Compound & Case & Theory & Remark & Molecular ΔE$_{ads}$ (negative for binding) [eV] \\
\hline
methylated a-SiO$_{2}$ slab modeling SiOCH, bearing 2.8 Si-CH$_{3}$ groups and 1.4 OH groups per nm² & H2 adsorbed on a full inhibitor layer of HCOOH (bound by HCOOH + OH* → CHO2* + H2O; 1.4 per nm²), cell footprint 1.45 nm² & rev-vdW-DF2//r²SCAN+rVV10 & r2SCAN+rVV10 missed its lab check on layers' densities and losses; one patch of a glass that a learned potential made; the slab may have a lower form & -0.10 \\